Simulation summary

According to r2SCAN, a (001) film of La4GeSb (about 9 Å thick (on the ordered crystal's own axes), with P for the outermost Sb) (remark: doubtful) has a density of states within about 0.2 eV of the Fermi energy of 1.233 states/eV per atom.
At the r2SCAN level, a substitutional S impurity at the Se site in NaCl-type YSe (1 out of 27) shows a density of states within about 0.4 eV of the Fermi energy of 0.449 states/eV per atom.
According to PBEsol, a substitutional Cd impurity at the Nb site (12-fold site) in Nb5Te4 (I4/m) (1 out of 15) has a substitution energy E_sub of 1.89 eV.
At the optB88-vdW level, a substitutional Ba impurity at the Ca site in ilmenite-type CaSnO3 (1 out of 6) (remark: doubtful: it includes the strain energy of another functional's geometry) shows a substitution energy E_sub of 0.83 eV.
According to r²SCAN+D3(BJ), a neutral Si vacancy (6-fold site) in Sc2Cu2Si3 (P21/m) (supercell size: 28 atoms, reference: pure elements) has a ΔEf of 2.65 eV.
At the r2SCAN level, a (010)-oriented surface of Fe5Ir (Cmmm) (8.6 Å thick film) shows a surface formation energy of 2.60 J/m^2.
At the r2SCAN level, Cd3Y3Au2Ag (P-62m) shows a density ρ of 9.016 g cm⁻³, an average distance from each atom to its closest neighbor of 2.905 angstrom, a lattice parameter along the a axis of 7.717 angstrom, a cell parameter along the c axis of 3.949 angstrom and an average distance from Cd to its 12 nearest neighbors of 3.196 angstrom.
According to PBEsol, a (110)-oriented surface of WMo2Cr (F-43m) (4.3 Å thick film) (remark: doubtful) has a surface formation energy of 3.13 J/m^2.
According to PBEsol, the (11-20) surface of Fe3CoNi (R3m) (6.1 Å film) (remark: not the ground state) has a surface formation energy of 2.69 J/m^2.
At the PBEsol level, a (010)-oriented surface of MgAg2SiSSe3 (Cm) (12.2 Å thick film) shows an ionization potential (IP) of 5.75 eV.
At the WC level, ordered Cd0.2Hg0.8Te (I-4) shows a computed ε(lowest unoccupied) − ε(highest occupied) of 0.000 eV.
According to optB88-vdW, neutral interstitial H in ZrNb2MoS8 (Imm2) (supercell size: 24 atoms, reference: pure elements) (remark: doubtful: it includes the strain energy of another functional's geometry) has a ΔEf of -0.54 eV.
According to PBEsol, Lu substituting for Sn (site 1 of 2) in SnS2 (R-3m) (1 in 12) (remark: doubtful) has a net spin magnetic moment per cell of 0.000 μB and a maximum atom-resolved spin moment of 0.000 μB.
At the MACE-MPA-0 (machine-learned potential) level, a neutral Sn vacancy (site 2 of 3) in CdSn5Te6 (C2/m) (36-atom cell, from the pure elements) shows a ΔEf of 0.60 eV.
According to SevenNet-l3i5 (machine-learned potential), a substitutional Ag impurity at the Sr site in SrSnSeTe (Pmm2) (1 out of 8) has a substitution energy E_sub of 3.69 eV.
At the PET-OMat-S (machine-learned potential) level, Ca substituting for Hf (15-fold site) in Hf5Si3 (P63/mcm) (1 in 20) shows a substitution energy E_sub of 1.44 eV.
At the HSE06 level, a substitutional As impurity at the Si site (next to 3 Ge and 1 Si) in SnGe7Si4 (Pm) (x_As = 25%) shows a computed ε(lowest unoccupied) − ε(highest occupied) of 0.000 eV.
According to r2SCAN, a (100)-oriented surface of LuCu2Si2 (I4/mmm) (7.7 Å thick film) (remark: doubtful) has a density of states within about 0.2 eV of the Fermi energy of 0.419 states/eV per atom.
According to TM, a (100)-oriented surface of IrAsTe (Pmn21) (5.9 Å thick film) has a vacuum work function of 4.89 eV.
According to r2SCAN, a (101)-oriented surface of Ba4AgIn (P4/mmm) (7.9 Å thick film) has a surface formation energy of 0.39 J/m^2.
At the LDA+SOC level, a (100) film of RbMgAgTe2 (thickness ≈ 9 Å, S substituted for the outermost Te) shows a conduction band minimum below the vacuum level of 3.12 eV.
At the PBEsol level, a (10-10)-oriented surface of SrCa2O3 (P-3m1) (12.0 Å thick film) shows a surface formation energy of 1.89 J/m^2.
According to HISS, a sheet of 4H-AgI (layer count 2) has a computed electronic band gap of 3.29 eV. Experiment gives bulk AgI (phase not stated) a band gap of 2.8 eV (direct).
At the PBEsol level, a (100)-oriented surface of ordered Zr0.5Ti0.5O2 (P-421m) (9.4 Å thick film) shows a surface formation energy of 0.94 J/m^2.
According to r²SCAN+D3(BJ), Pt substituting for Al in MgAl2O4 (Cmcm) (1 in 12) has a computed ε(lowest unoccupied) − ε(highest occupied) of 0.949 eV.
According to PBEsol+DMFT, NbS2 (P42/mnm) has a maximum dynamically screened moment of a d shell in the paramagnetic state of 0.162 μB, a maximum equal-time d-shell moment of 1.685 μB and a m*/m_band of 1.135.
At the LDA level, Y2ScGa6 (P6/mmm) shows a density of states within about 0.2 eV of the Fermi energy of 0.475 states/eV per atom.
According to r2SCAN, EuRh3B (R-3m) (remark: doubtful: the run may have ended in a false, metastable or unconverged electronic or spin state) has a density of states within about 0.4 eV of the Fermi energy of 1.433 states/eV per atom, a DOS spin polarization near EF of 66.08 % and a maximum atom-resolved spin moment of 6.557 μB.
At the MACE-MPA-0 (machine-learned potential) level, Ta2V2Cr7WMo4 (I-42m) shows a formation enthalpy of 0.04 eV atom⁻¹.
At the SG4 level, Cl substituting for Se (site 2 of 2) in La6IrP2Se3 (P-1) (1 in 9) shows a substitution energy E_sub of 0.34 eV.
According to r2SCAN, Cd substituting for Zn in BaLa2ZnO5 (I4/mcm) (1 in 4) has a lattice parameter along the a axis of 6.914 angstrom, a cell parameter along the c axis of 11.77 angstrom, a mean distance between the dopant and its 4 nearest neighbours of 2.108 angstrom and a ΔV/V (per-atom volumes) of 1.829 %.
At the r²SCAN+D3(BJ)-ATM level, a substitutional H impurity at the O site in Si2N2O (Cmc21) (1 out of 12) shows a substitution energy E_sub of 7.09 eV.